Simulation summary

Σ77 (645)[11-2] symmetric tilt grain boundary in fcc Rh / r2SCAN + Landauer transport (remark: this method missed its lab check) / area-specific resistance 0.321 fΩ m² / mean probability of electron backscattering at the interface 41.8 % / Landauer conductance per unit cross-sectional area 1.300 ×10¹⁵ S/m²
dissociation of Mo(NH)(CO)4* into Mo(CO)4* and NH* on Mo/N-terminated β-Mo2N(001) / RPBE//rev-vdW-DF2 / reaction barrier measured from the adsorbed reactant 0.64 eV
baddeleyite-type HfO2, interstitial H atom next to a C atom occupying an O lattice site, O site surrounded by 3 Hf atoms averaging 2.08 Å away, m_tot(q = +3) = 0 μB, m_tot(q = +2) = 1 μB, q = +3 not in its ground-state configuration / HISS (remark: it has rearranged away from the named sites; one charge is never the lowest (negative U); this method missed its lab check) / transition level ε(+3/+2) measured from the VBM 2.95 eV / transition level ε(+3/+2) measured down from the CBM 3.63 eV
the gas-phase reaction Ir(acac)(cod) → Ir(cod) + acac, acac: acetylacetonato, cod: 1,5-cyclooctadiene / a collision-limit estimate on CCSD(T)//PBE0-D3(BJ) (remark: not checked against measurements) / log10 k_∞ (s⁻¹), upper bound, 200 °C -32.9 / log10 k_∞ (s⁻¹), upper bound, 300 °C -23.4 / log10 k_∞ (s⁻¹), upper bound, 400 °C -16.6
aqueous cleavage of the In-O bond of [In(OH)3-OSi(OH)3]⁻ (a cluster model of a silicate of In) by F⁻, 3 added explicit waters, c(etchant) = 1 mol/L, via initial addition of the new group to the metal / ωB97M-V/SMD//B3LYP-D4 (remark: this method missed its lab check; continuum solvation is poor at so high a charge; the metal has fewer neighbors than in many solids, so may react far more easily than its film; the metal may hold too few waters; ωB97M-V's barriers on metals are below measured ones; forms with a further bridge, which can be much lower, were left out) / ΔG‡ at 25 °C (maximum rise in G from the reactants or any prior minimum) 41.1 kJ mol⁻¹ / log10 of the per-bond transition state theory rate in s⁻¹ at 25 °C in 1 M etchant 5.6
H at an interstitial site in a-InGaZnO4, -1 charge state, Zn–OH–Ga hydroxyl, d(Zn–O) = 1.93 Å, d(Ga–O) = 1.96 Å, d(H···O) = 1.58 Å to the next O / r2SCAN (remark: a learned potential made the glass; this method's wavenumbers just missed their lab check) / harmonic O–H bond-stretching wavenumber 3108 cm-1 / O–H bond distance 0.992 Å / QTAIM charge of H 0.61 e
a-In-Zn-O (In:Zn = 1:2) containing an H_i defect, H bound to a pair of Zn atoms at distances of 1.63 and 1.84 Å, q = -1, no O closer to H than the one at 2.54 Å / r2SCAN (remark: a learned potential made the glass; this method's wavenumbers just missed their lab check) / ω_max of H (harmonic) 1472 cm-1 / QTAIM charge of H -0.43 e
a-InGaZnO (In:Ga:Zn = 1:3:6), O atom (bonded to 1 In, 1 Ga and 2 Zn; 2.61 Å from the defect) at an O vacancy holding two H (charge +2; as one H on metal and a hydroxyl; the missing O was bonded to 1 Ga and 3 Zn; nearest metals Ga at 1.8 Å, Zn at 2.1 Å, Zn at 2.3 Å, Zn at 2.8 Å and Zn at 3.3 Å) / LAK on r2SCAN geometries (remark: such values missed their lab check; a learned potential made the glass; the structure isn't a minimum in HSE06; the sign means little, as η is near 1) / ¹⁷O quadrupolar coupling constant C_Q -2.55 MHz
cubic diamond (C), substitutional As, M_tot = 0 μ_B at q = +1, M_tot = 1 μ_B at q = 0 / HISS (remark: such values missed their lab check) / relaxation energy in charge state +1, from the equilibrium geometry of charge state 0 0.26 eV / electron–phonon coupling strength (Huang–Rhys factor) in charge state +1, from the geometry of charge state 0 4.9 / accepting-mode phonon energy ħΩ for charge state +1, along the +1/0 configuration coordinate 53 meV / relaxation energy in charge state 0, from the equilibrium geometry of charge state +1 0.11 eV / electron–phonon coupling strength (Huang–Rhys factor) in charge state 0, from the geometry of charge state +1 3.1 / accepting-mode phonon energy ħΩ for charge state 0, along the +1/0 configuration coordinate 37 meV
amorphous In-Ga-Zn oxide (In:Ga:Zn = 10:1:1), In atom (bonded to 4 O; to 5 O without the defect; 2.67 Å from the defect) at an O vacancy holding one H (charge +1; as H on metal; the missing O was bonded to 2 In and 1 Ga; nearest metals Ga at 2.0 Å, In at 2.4 Å, In at 2.7 Å, In at 3.1 Å and In at 3.3 Å) / HSE06 on r2SCAN geometries (remark: such values missed their lab check, which had only other elements; a learned potential made the glass) / ¹¹⁵In NQCC (C_Q) -245 MHz
a-InGaZnO (In:Ga:Zn = 1:1:4), Zn atom (bonded to 5 O; 3.95 Å from the defect) at an O vacancy holding two H (charge 0; as two H on metals; the missing O was bonded to 1 Ga and 2 Zn; nearest metals Zn at 1.8 Å, Zn at 1.9 Å, Ga at 2.4 Å, Zn at 3.3 Å and Ga at 3.3 Å) / LAK on r2SCAN geometries (remark: such values missed their lab check; a learned potential made the glass) / electric quadrupole interaction constant C_Q(⁶⁷Zn) 17.4 MHz
reaction NbO2Br⁺(g) → NbOBr⁺(g) + O(g) / ωB97M-V//ωB97X-D3(BJ) (remark: not checked against measurements) / fragmentation energy at 0 K 3.74 eV
Cl_i in a-In-Ga-Zn-O (In:Ga:Zn = 1:2:1), charge -1, as a chloride ion, with Cl bonded to Zn at 2.30 Å, In at 2.94 Å / r2SCAN (remark: a learned potential made the glass) / highest harmonic frequency from a partial Hessian of the defect atoms only 294 cm-1 / net Bader charge of that chlorine atom -0.70 e
HfSiO4 in the amorphous state, reaction Hf-O + H2O → Hf-OH + H-O of one molecule with one Hf-O bond, attack at Hf in 6-fold O coordination, leaving O attached to 1 Si and 1 Hf with a bond angle of 103°, at one 2.01 Å bond selected for a low-energy TS / r2SCAN+rVV10 (remark: barely checked against measurements; a learned potential made the glass; other bonds change too; probably about 0.2 eV too low, to judge by coupled cluster on molecules; the search is unsure in glasses with a metal; the attacked bond doesn't fully break) / ΔE‡ (relative to the separated gas molecule and glass) -0.79 eV
zinc-blende InP, Mg atom occupying an In lattice site, q = -1, n_def = 1 × 10²⁰ cm⁻³, no scattering by free carriers / PBEsol (partly with r2SCAN force constants) + T-matrix and Boltzmann transport (remark: the same calculation in r2SCAN missed its lab check on dopants that give free carriers; the defect's scattering is probably a little low; the change in the bonds probably reaches beyond the atoms calculated) / mode-averaged phonon-defect scattering rate at ν = 0.5 THz 0.055 ns⁻¹ / mode-averaged phonon-defect scattering rate at ν = 1 THz 1.0 ns⁻¹ / mode-averaged phonon-defect scattering rate at ν = 1.5 THz 9.1 ns⁻¹ / mode-averaged phonon-defect scattering rate at ν = 2 THz 37 ns⁻¹ / mode-averaged phonon-defect scattering rate at ν = 3 THz 120 ns⁻¹
(100)-(2×1) Si0.5Ge0.5 with one H on each dimer atom, etch step (*Ge)GeF3 + HF(g) + H2O(g) → *GeH + GeF4(g) + H2O(g) (HF breaking the last Ge-Ge back bond, with H2O as the proton's relay; once the site has reacted with 2 HF), in-plane supercell area: 1.22 nm2 / transition-state theory on RPBE//r2SCAN+rVV10 (remark: r2SCAN+rVV10 missed its lab check on barriers; one random arrangement of the alloy) / log10(k/s⁻¹) from the adsorbed state at 25 °C -27.0
amorphous SiO2 with 4.1 OH per nm², etch step (*O)3Si(OH) + H2O(g) → (*O)2Si(OH)2 + *OH (H2O breaking the Si-O back bond), at a site where one Si atom starts bonded to O at 1.59, O at 1.61, O at 1.64, O at 1.65 Å, 1.45 nm² cell / transition-state theory on RPBE//r2SCAN+rVV10 (remark: r2SCAN+rVV10 missed its lab check on barriers; a higher saddle may lie on the way; one patch of a glass that a learned potential made; one site of one small amorphous model; the surface is metastable, as it has a lower form) / log10 of the rate of passing over the activation barrier in s⁻¹ per available site, gas reactant at 1 Torr, 25 °C -21.8 / log10 of the rate of passing over the activation barrier in s⁻¹ per available site, gas reactant at 1 Torr, 250 °C -11.7 / log10 of the rate of passing over the activation barrier in s⁻¹ per available site, gas reactant at 1 Torr, 600 °C -6.3 / log10(k/s⁻¹) from the adsorbed state at 25 °C -17.1 / log10(k/s⁻¹) from the adsorbed state at 250 °C -4.4 / log10(k/s⁻¹) from the adsorbed state at 600 °C 2.4
Ge(110), with one H on each top Ge atom, etch step (*Ge)(*GeH)2GeH + H2O(g) → (*GeH)2GeH(OH) + *GeH (H2O breaking the Ge-Ge back bond), 1.36 nm² cell / r2SCAN+rVV10 (remark: its k-points omit Γ, so the gap may be too wide) / energy of the highest occupied state of the initial slab, referenced to vacuum -4.97 eV / vacuum-aligned LUMO level of the starting slab -2.84 eV
face-centered cubic Au / r2SCAN + spin-orbit coupling (remark: not checked against measurements) / product of bulk resistivity and electron mean free path, ρ₀λ, for constant mean free path 8.55 ×10⁻¹⁶ Ω m²
O2 on Hf/N-terminated HfN(100) / optB88-vdW//rev-vdW-DF2 (remark: the same calculation in rev-vdW-DF2 missed its lab check on binding energies; the program warned about an electronic state) / Gibbs free energy change on adsorption (harmonic) at 200 °C and 10 Pa -3.16 eV / Gibbs free energy change on adsorption (harmonic) at 300 °C and 10 Pa -2.91 eV / Gibbs free energy change on adsorption (harmonic) at 400 °C and 10 Pa -2.66 eV
the transition state for diffusion of B into the Ru/Si-terminated CsCl-type RuSi(110) surface, 1.4 B atoms/nm², between its most stable site on the surface and that up to 2.15 Å deep / rev-vdW-DF2 / height h of B above the top atoms of the bare surface -0.07 Å / shortest B–Si distance 2.03 Å / shortest B–Ru distance 2.03 Å / AIM atomic charge q_B -0.54 e
diamond cubic Si (space group Fd-3m, No. 227), interstitial F atom next to substitutional Pt, charge 0, C1 but nearly Cs symmetry, local vibrational mode: the only one, mainly a stretch of Si-F / RPBE at r2SCAN's lattice / harmonic wavenumber for a supercell of 64 lattice sites with single-k-point sampling 554 cm-1
polar orthorhombic (Pca21) HfO2 with Nb on 3.12% of the cation sites and N on 1.56% of the anion sites, stress-free, one quasi-random Hf31NbO63N cell, single domain, axis 1 the long one and 3 along the polarization as counted from fluorite / HSE06 (remark: not checked against measurements) / stress-form piezoelectric constant (e33) -1.31 C m⁻² / stress-form piezoelectric constant (e31) -2.08 C m⁻² / stress-form piezoelectric constant (e32) -1.54 C m⁻² / stress-form piezoelectric constant (e15) -0.36 C m⁻² / stress-form piezoelectric constant (e24) 0.59 C m⁻²
hydroxylated α-Al2O3(0001), with 15.3 bridging OH per nm², band of the bend of OH bonded to two Al (the highest in wavenumber of 3 such; 3 modes per cell) at the reacting site before the step O-H* + SiMe3(NMe2) → O-SiMe3* + HNMe2, 1.4 nm² cell / r2SCAN+rVV10 (remark: such values missed their lab check in r2SCAN+rVV10) / lowest harmonic normal-mode frequency within the band 910 cm-1 / highest harmonic frequency in the band 951 cm-1 / harmonic wavenumber for polarization perpendicular to the surface 944 cm-1 / harmonic frequency ω as probed by a surface-parallel IR field 922 cm-1